DFT results

According to r²SCAN+rVV10, a vacuum-separated Hf0.5Zr0.5O2 (110) slab containing 8 cation layers and constructed from the monoclinic structure (space group P21/c) (Hf and Zr in alternate planes, with 3 NH3 taken up on each face per 38 Å² cell) (remark: not checked against measurements; some molecules are loosely bound and turn easily; sensitive to the arrangement of H) has an average bond length d_avg in cation layer 1 counted from the side where the vacuum level is higher of 2.124 Å, an average bond length d_avg in cation layer 2 counted from the side where the vacuum level is higher of 2.147 Å, an average bond length d_avg in cation layer 3 counted from the side where the vacuum level is higher of 2.132 Å, an average bond length d_avg in cation layer 4 counted from the side where the vacuum level is higher of 2.135 Å, an average bond length d_avg in cation layer 5 counted from the side where the vacuum level is higher of 2.135 Å and an average bond length d_avg in cation layer 6 counted from the side where the vacuum level is higher of 2.131 Å.
At the r²SCAN+rVV10 level, free-standing SnO2(001) (α-PbO2-type parent phase, Pbcn, No. 60, thickness of 2 cation layers) (indexed on a 4.7 × 5.7 × 5.2 Å cell, bare) (remark: not checked against measurements; the film left that phase as it relaxed, and what it became depends on the search) shows a mean cation–anion bond length in cation layer 1 (numbered from the surface, average of the two faces) of 2.038 Å.
At the r²SCAN+rVV10 level, a substrate-free (11-20) slab of 9 cation planes cut from hexagonal La2O3 (space group P-3m1) (indexed on a 3.9 × 3.9 × 6.1 Å cell, bare) (remark: not checked against measurements) shows a mean cation–anion bond length in cation layer 1 (numbered from the surface, average of the two faces) of 2.330 Å, a mean cation–anion bond length in cation layer 2 (numbered from the surface, average of the two faces) of 2.466 Å, a mean cation–anion bond length in cation layer 3 (numbered from the surface, average of the two faces) of 2.454 Å, a mean cation–anion bond length in cation layer 4 (numbered from the surface, average of the two faces) of 2.446 Å and a mean cation–anion bond length in cation layer 5 (numbered from the surface, average of the two faces) of 2.450 Å.
According to r²SCAN+rVV10, a free-standing (110) slab of tetragonal (P42/nmc) HfO2 with 6 cation layers (indexed on a 3.6 × 3.6 × 5.2 Å cell, with 2 NH3 taken up on each face per 26 Å² cell) (remark: not checked against measurements; it may have no barrier to the lower form; only metastable) has a mean cation–anion bond length in cation layer 1 (numbered from the surface, average of the two faces) of 2.162 Å, a mean cation–anion bond length in cation layer 2 (numbered from the surface, average of the two faces) of 2.135 Å and a mean cation–anion bond length in cation layer 3 (numbered from the surface, average of the two faces) of 2.146 Å.
According to r²SCAN+rVV10, an unsupported 10-cation-layer slab model of the rutile (P42/mnm) GeO2 (101) surface (bare) (remark: not checked against measurements) has a mean cation–anion bond length in cation layer 1 (numbered from the surface, average of the two faces) of 1.815 Å, a mean cation–anion bond length in cation layer 2 (numbered from the surface, average of the two faces) of 1.885 Å, a mean cation–anion bond length in cation layer 3 (numbered from the surface, average of the two faces) of 1.888 Å, a mean cation–anion bond length in cation layer 4 (numbered from the surface, average of the two faces) of 1.887 Å and a mean cation–anion bond length in cation layer 5 (numbered from the surface, average of the two faces) of 1.887 Å.